## amorphous Si3N4 surface with 4.3 NH2 and 4.3 NH groups per nm² after MoOF4 reacts with N-H* to form N-MoOF3* and release HF, reaction MoOF3* + H2 → MoHF3(OH)*, 1.16 nm² supercell
r2SCAN+rVV10 results
remark: one patch of a glass that a learned potential made; the slab has a lower form
partial charge of the reacting Mo atom at the transition state from Bader analysis: 2.77 e
partial charge of the reacting O atom at the transition state from Bader analysis: -0.88 e

## a-InGaZnO4, O atom (bonded to 1 In, 1 Ga and 2 Zn at 1.91 to 2.25 Å), non-defective cell, melt-quench realization 4
LAK on r2SCAN geometries results
remark: such values missed their lab check; a learned potential made the glass
¹⁷O quadrupole coupling C_Q (eQV_zz/h): 3.07 MHz

## aqueous cleavage of the Si-Cl bond of Si(OSiH3)2(OH)-Cl (a cluster model of SiO2 with leftover Cl) by F⁻, 3 extra explicit H2O, [etchant] = 1 M, associative pathway
r2SCAN-D4/SMD//B3LYP-D4 results
remark: this method missed its lab check; the change with temperature is unreliable
common logarithm of the transition-state theory (TST) rate per bond per second in 1 molar etchant at 80 °C: 7.9

## amorphous Ga2O3, O atom (neighbours Ga at 1.78 Å (which has 4 O), Ga at 1.82 Å (4 O); 2.53 Å from the defect) at interstitial H (charge -1; as H on metal; nearest metals Ga at 1.6 Å, Ga at 2.2 Å, Ga at 2.5 Å, Ga at 2.6 Å and Ga at 3.2 Å)
r²SCAN results
remark: not checked against measurements; a learned potential made the glass; usually not the lowest form at this charge; includes a lasting rearrangement of the glass; without the cell's charged background, about 0.2 eV higher per unit of positive charge; with the core hole its sign may differ
O 1s XPS binding energy shift (initial-state approximation) referenced to the mean of all O sites in the defect-free film: -0.95 eV
defect-induced initial-state shift in the O 1s binding energy of the same atom: -1.20 eV

## Ge + Cd system (two neutral atoms in free space), lowest state identified, atoms colliding head-on, vs. initial relative kinetic energy
scalar-relativistic Hartree-Fock results
remark: not checked against measurements
distance of closest approach at 1 eV: 2.176 Å
distance of closest approach at 3 eV: 1.963 Å
distance of closest approach at 10 eV: 1.675 Å
distance of closest approach at 30 eV: 1.401 Å
distance of closest approach at 100 eV: 1.124 Å
distance of closest approach at 300 eV: 0.889 Å

## (CH3)3CNH(ads) on Mo(111)
RPBE//rev-vdW-DF2 results
remark: the same calculation in rev-vdW-DF2 missed its lab check
formation energy referenced to gas-phase CH4, NH3 and H2: 2.85 eV

## interstitial H in amorphous In-Sn-Zn oxide (In:Sn:Zn = 3:1:2), charge -1, as a hydroxyl whose O is bonded to Zn at 2.04 Å, In at 2.17 Å, In at 2.27 Å, with the next O 1.56 Å from H
r²SCAN results
remark: a learned potential made the glass; this method's wavenumbers just missed their lab check
harmonic O–H stretch wavenumber: 2712 1/cm
bond length d(O-H): 1.016 Å
Bader atomic charge of H: 0.61 e

## gaseous MoH(NMe2)3
r2SCAN-D4//PBE0-D3(BJ) results
remark: a ground state's spin is unsure
singlet–triplet energy difference E(S) − E(T): 13.9 kJ/mol

## AlH(CH3)2Cl* + TiCl3* -> Ti(CH3)Cl3* + AlH(CH3)Cl* on γ-TiAl(110) with Al termination
harmonic transition-state theory on rev-vdW-DF2 results
remark: this method missed its lab check on barriers; a bond is so stretched that an adsorbate may be little more than its pieces
log10(kf/s⁻¹) at 200 °C, per site at unit coverages: 5.5
log10(kf/s⁻¹) at 300 °C, per site at unit coverages: 6.7
log10(kf/s⁻¹) at 400 °C, per site at unit coverages: 7.5

## clean Ru(0001), reaction [C2H3O2]* + Ru(EtCp)(NC4H4) → EtCp* + [C2H3O2]Ru(NC4H4)* (Ru(EtCp)(NC4H4) = (ethylcyclopentadienyl)(pyrrolyl)ruthenium) at a full inhibitor layer of acetic acid (bound by AcOH → C2H3O2* + ½ H2; 7.6 per nm²), 10 Pa gas pressure, 1.57 nm² cell
transition-state theory on rev-vdW-DF2//r2SCAN+rVV10 results
remark: not checked against measurements; from a constrained structure, not a true saddle; with estimated vibrations
log10 of the rate constant from the adsorbed state in s⁻¹ at 250 °C: -64.0

## Nb-covered NbSi2(10-12) surface with Si termination (atomic Nb adlayer), surface cell area 1.53 nm²
rev-vdW-DF2 results
remark: not checked against measurements; the surface itself rearranges; at best metastable in rev-vdW-DF2; may be far too high, as forms that rebuild the surface were set aside
E_f per adsorbate at 16.9 nm⁻² (average, referenced to bulk Nb): 0.27 eV

## dissociative electron ionisation of an isolated MoH4 molecule giving neutral MoH3, H⁺ and 2 outgoing electrons
ωB97M-V//ωB97X-D3(BJ) results
remark: not checked against measurements
reaction threshold energy from thermochemistry at 0 K: 15.90 eV

## 3-atom magnesium nucleus on the clean distorted cubic TaN(100) surface, before reaction with the surface
GGA-PBEsol results
remark: the same calculation in r2SCAN+rVV10 missed its lab check; a soft, vacancy-free slab, unlike the real crystal
energy of the heaped or upright form less the flat-lying form: 1.30 eV

## (111)-oriented rock-salt MgO/BeO superlattice, 1 and 1 cation planes in turn, stress-free, space group R32, pseudocubic axes a ≤ b ≤ c
PBEsol on r2SCAN+rVV10 geometries results
remark: not checked against measurements; the rock-salt cell is probably only metastable; the structure is a saddle, not a minimum
average BEC of O along a: -2.04 e
avg. O Born effective charge (BEC, bb component): -2.04 e
mean cc component of the Born effective charge tensor of O: -2.04 e

## gaseous SnF3Cl
PBE0-D3(BJ) results
Sn-L bond length (L bound through F): 1.884 Å
Sn-L bond length (L bound through Cl): 2.264 Å
IAO partial charge of the central Sn atom: 2.00 e
Bader charge of the central Sn atom: 2.56 e

## clean W(110), reaction Hf(MeCp)2Me(OMe) → C14H19HfO* + H* (by C-H scission; Hf(MeCp)2Me(OMe) = methoxo(methyl)bis(methylcyclopentadienyl)hafnium) at a full inhibitor layer of butanal (bound by butanal → C4H7O* + ½ H2; 4.0 per nm²), 1.48 nm² supercell
r2SCAN+rVV10 results
dTS(C–H), reacting atoms: 2.03 Å
dTS(H–W), reacting atoms: 1.88 Å
dTS(C–W), reacting atoms: 3.77 Å